Simulation summary

r²SCAN run on VFe2Ni in R-3m, rhombohedral finished: formation enthalpy = 0.0 eV/atom
r2SCAN+U run on AcAlNpO6 in P312, trigonal finished: formation enthalpy = -3.3 eV/atom
r²SCAN run on Ti4VRu5 in P4/mmm, tetragonal finished: formation enthalpy = -0.7 eV/atom
r2SCAN+rVV10 run on C28H34CoN4O12 in P-1, triclinic finished: formation enthalpy = -0.4 eV/atom
r²SCAN run on Y3Pd7Ag2 in R-3m, rhombohedral finished: formation enthalpy = -0.6 eV/atom
r²SCAN run on SrPtSn in P21/c, monoclinic finished: formation enthalpy = -0.9 eV/atom
r2SCAN+rVV10 run on C5H11N3S in P21/c finished: formation enthalpy = -0.1 eV/atom
r²SCAN run on LaYNi4In2 in Pmm2, orthorhombic finished: formation enthalpy = -0.4 eV/atom
r²SCAN run on Pt3Zn8 in C2/m, monoclinic finished: formation enthalpy = -0.5 eV/atom
r²SCAN run on NaTlCrO4 in P21/m finished: formation enthalpy = -1.8 eV/atom
r2SCAN+U run on BiMn2ScO6 in R3, rhombohedral finished: formation enthalpy = -2.3 eV/atom
r²SCAN run on Cd2TiO4 in Fd-3m finished: formation enthalpy = -2.1 eV/atom
r²SCAN run on KCdBe2F8 in C2/m, monoclinic finished: formation enthalpy = -2.9 eV/atom
r²SCAN run on ScNbSb in I4/mmm, tetragonal finished: formation enthalpy = -0.7 eV/atom
r²SCAN run on ferroelectric NaNO2 finished: formation enthalpy = -0.9 eV/atom; vs experiment: formation enthalpy -358.7 kJ/mol (298 K)
r2SCAN+rVV10 run on LaMg5Sb4 in P-3m1, trigonal finished: formation enthalpy = -0.7 eV/atom
r²SCAN run on SrMgZnSn2 in P4/nmm, tetragonal finished: formation enthalpy = -0.5 eV/atom
r²SCAN run on ordered MnTe0.75Se0.25 in P-6m2, hexagonal finished: formation enthalpy = -0.6 eV/atom
r²SCAN run on LaMg2MnH8 in P-3m1 finished: formation enthalpy = -0.4 eV/atom
r2SCAN+rVV10 run on Ba2SnTe3 in P-3m1, trigonal finished: formation enthalpy = -1.4 eV/atom
r2SCAN+rVV10 run on Sr3N in P63/mcm finished: formation enthalpy = -0.5 eV/atom
r²SCAN run on Y2ScGa9 in P4/mmm, tetragonal finished: formation enthalpy = -0.5 eV/atom
r²SCAN run on Hf2Rh5Au in Pbam, orthorhombic finished: formation enthalpy = -0.8 eV/atom
r²SCAN run on SrCu2As2 in P4/nmm, tetragonal finished: formation enthalpy = -0.6 eV/atom
r2SCAN+rVV10 run on Tl2HgBe2F8 in R-3m, rhombohedral finished: formation enthalpy = -2.6 eV/atom
r2SCAN+rVV10 run on CuS6Br2 in P-1 finished: formation enthalpy = -0.1 eV/atom
r²SCAN run on LaNi2Ge2 in I4/mmm finished: formation enthalpy = -0.7 eV/atom
r²SCAN run on Ba2Pt3InGa4 in P-4m2, tetragonal finished: formation enthalpy = -0.8 eV/atom
r²SCAN run on CaAgF3 in Pnma, orthorhombic finished: formation enthalpy = -2.9 eV/atom
r2SCAN+rVV10 run on NHS2O4F2 in P21, monoclinic finished: formation enthalpy = -1.2 eV/atom
r²SCAN run on LaMnPt2 in R-3m, rhombohedral finished: formation enthalpy = -1.0 eV/atom
r2SCAN+rVV10 run on AuInTe2 in P-4m2, tetragonal finished: formation enthalpy = -0.2 eV/atom